Task: estimate the HISS result for CoRh2Pd12 (C2/m).
Answer: theoretical energy band gap 0.00 eV

Q: What does HSE06+D3 give for a free-standing 2D crystal of VOF2 (Imm2) (2 monolayers)?
A: The theoretical energy band gap is 3.69 eV.

Q: What does r2SCAN meta-GGA give for a film, in (001) orientation, of Fe2Ir5Ni2 (thickness: approx. 11 Å, indexing: ordered cell, substitution: Ru for outermost Fe)?
A: The theoretical energy band gap is 0.00 eV.

Task: estimate the optPBE-vdW result for a film, in (10-10) orientation, of YPt2Sn (~12 Å thick, outermost Pt replaced by Ni).
Answer: theoretical energy band gap 0.00 eV

Task: estimate the HSE06 hybrid DFT result for a film, in (001) orientation, of Ti2Rh3 (~8 Å thick, outermost Rh replaced by Ni).
Answer: theoretical energy band gap 0.00 eV

Task: estimate the r²SCAN+SOC result for ZrTaSi (P4/nmm).
Answer: theoretical energy band gap 0.00 eV

Q: What does HSE06 hybrid DFT give for V4AuAlB2 (Amm2)?
A: The theoretical energy band gap is 0.00 eV.

Task: estimate the optPBE-vdW result for the ordered Sn0.5Ge0.5Te (010) surface (Cm) (t_film = 10.7 Å).
Answer: theoretical energy band gap 0.42 eV

Task: estimate the vdW-DF2 result for the Co2PdNi (11-20) surface (P-6m2) (t_film = 5.1 Å).
Answer: theoretical energy band gap 0.00 eV

Q: What does HSE06 hybrid DFT give for ScInBiO2 (I4mm)?
A: The theoretical energy band gap is 0.00 eV.

Task: estimate the HSE06 hybrid DFT result for LaPt4Ga6 (P-6m2).
Answer: theoretical energy band gap 0.00 eV

Task: estimate the HSEsol result for a film, in (111) orientation, of YbTl3 (around 8 Å in thickness) (remark: 4f levels left out).
Answer: theoretical energy band gap 0.00 eV